Simulation summary

LaNi3Zn9 in C2/m by r²SCAN => Re(ε) at 633 nm -3.3, imaginary relative permittivity (2nk) at 633 nm 19